formula  space group  system  method  semilocal ionisation energy [eV]  semilocal electron affinity [eV]
ZrNF  P21/c  (100) surface  r2SCAN+rVV10  5.84  3.27
Hf2Br6Cl  C2/m  (010) face, against: TiO2  r2SCAN+rVV10  5.10  4.61
PbYBiO6  P312  (0001) face  r2SCAN meta-GGA  8.53  6.68
K2AgP  Cmcm  (100) face  r2SCAN+rVV10  2.06  0.62
HfW2O8  P-3m1  (0001) face, against: GaAs  r2SCAN+rVV10  9.42  5.27
Cs2Ba2Mg3(CO3)6  R-3  (0001) face  r2SCAN+rVV10  2.55  -1.67
NaHgCl3  Pnma  (001) face  r2SCAN+rVV10  7.13  3.96
HgZn2F6  P-31m  (10-11) face, against: GaN  r2SCAN+rVV10  8.39  5.90
Li2P2S6  C2/m  (110) face  r2SCAN+rVV10  6.47  4.39
PbCrO4  I41/a  (001) surface  r2SCAN+rVV10  7.20  5.42
RbTlO2  P63/mmc  (11-20) face  r2SCAN+rVV10  4.29  2.95
Na2TeBr6  R-3  (0001) face, against: CdTe  r2SCAN+rVV10  7.19  4.48
InAsO4  P2/c  (010) face  r2SCAN+rVV10  8.87  6.84
gamma-SnF2  -  (101) face, against: Si  r2SCAN+rVV10  5.98  2.37
tetrarooseveltite (BiAsO4)  -  (101) face  r2SCAN+rVV10  6.49  2.94
LiBiO3  C2/m  (001) surface  r2SCAN+rVV10  7.20  5.69
ilmenite-type ZnSnO3  R-3  (0001) surface  r2SCAN+rVV10  7.04  4.84
AuThN  R-3m  (11-20) face  r2SCAN+rVV10  3.51  3.34
CuAlGeSe4  I-4  (100) face  r2SCAN+rVV10  6.07  4.71
Hg2CrO4  P2/c  (102) face  r2SCAN+rVV10  6.85  5.56
RaWS4  I-4  (100) face  r2SCAN+rVV10  6.36  4.35
Li2ZrI6  R-3  (0001) face  r2SCAN+rVV10  6.50  4.50
ZnInIO6  P312  (0001) surface, atoms: as cut  r2SCAN+rVV10  6.33  5.19
alpha-quartz-type GaAsO4  P3121  (01-12) surface  r2SCAN+rVV10  9.10  5.00